CsUNb2O8 in P-3m1 | r2SCAN+U | abs(CQ) for Nb: 3.02 MHz | highest NQR transition frequency for Nb: 0.503 MHz